DFT results

Formula, Symmetry, Case, experiment, Functional, Remark, Bulk modulus B [GPa]
Ti₃Ir₃Ge₂Si, "P3, #143", -, -, MACE-MPA-0 (machine-learned potential), doubtful, 195
Ge3As4, P31c, -, -, SevenNet-l3i5 (machine-learned potential), -, 33
Te₂SnO₆, "P2₁/c, #14", -, -, MACE-MPA-0 (machine-learned potential), -, 22
Rh, Fm-3m, -, bulk modulus = 270.4 GPa (measurement temperature between 1 and 300 K), PBEsol, -, 299
In₃AlSb₂As₂, "C2, #5", -, -, PBEsol, -, 51
Pt₂RhCu₉ intermetallic, "P4/mmm, #123", -, -, MACE-MPA-0 (machine-learned potential), -, 149
Na₂Se (sodium selenide), "P6₃/mmc, #194", at 0.5 GPa, -, PBE, -, 27
CoVSi2, Pmmm, -, -, PET-OMat-S (machine-learned potential), -, 181
Au3Zn, Pm-3m, -, -, PBE, -, 130
In₄PAs₂Sb, "Pmm2, #25", -, -, PET-OMat-S (machine-learned potential), -, 46
AuCoSn2, R3, -, -, PET-OMat-S (machine-learned potential), -, 96
CsMoF₃ (cesium molybdenum fluoride), "Pm3̄m, #221", -, -, CHGNet 0.3.0 (machine-learned potential), -, 70
lonsdaleite-type Sn, -, -, "Sn (tetragonal, I41/amd): bulk modulus = 55.4 GPa (298 K)", GFN1-xTB (tight binding), -, 58
Sc₅GaN₆ (scandium gallium nitride), "C2/m, #12", -, -, MACE-MPA-0 (machine-learned potential), -, 197
NiAg intermetallic, "R3̄m, #166", -, -, PBEsol, -, 162
V₂SeS, "P6̄m2, #187", -, -, PET-MAD-S 1.6 (machine-learned potential), -, 137
CdSnSeTe, "P4/mmm, #123", -, -, PET-MAD-S 1.6 (machine-learned potential), -, 51
Cd5PbSe6, P-3m1, -, -, PET-OMAD-S (machine-learned potential), -, 62
SnSi₃ (tin silicide), "P3m1, #156", -, -, GFN1-xTB (tight binding), -, 74
B1 LuS, -, -, -, PBE, -, 103
Sr₂PbO₄ (strontium lead oxide), "I4/mmm, #139", at 4 GPa, -, PET-OMat-S (machine-learned potential), -, 112
LiZnGa₂ intermetallic, "P2/m, #10", -, -, MACE-MPA-0 (machine-learned potential), -, 48
RuNi2Si6, Immm, -, -, PET-OMat-S (machine-learned potential), -, 159
full-Heusler AlTaFe₂, -, -, -, r²SCAN, -, 240
Ag, Fm-3m, -, "bulk modulus = 100 GPa (fcc, commercial purity)", GFN1-xTB (tight binding), -, 113
YAlN₂ (yttrium aluminum nitride), "P4/mmm, #123", -, -, PBEsol, -, 186
WMo2, Fmmm, -, -, PBE, -, 274
MgInAlO₄ (magnesium indium aluminum oxide), "R3m, #160", -, -, SevenNet-l3i5 (machine-learned potential), -, 151
Y₃GaP₄ (yttrium gallium phosphide), "Pm3̄m, #221", constrained to the Y₃InP₄ lattice, -, PBEsol, -, 77
B₂NP, "R3m, #160", -, -, PBEsol, -, 217
LaMnFe, Imma, -, -, MACE-MPA-0 (machine-learned potential), -, 77
RuRhPtNi intermetallic, "Pmmm, #47", -, -, SevenNet-0 (machine-learned potential), -, 253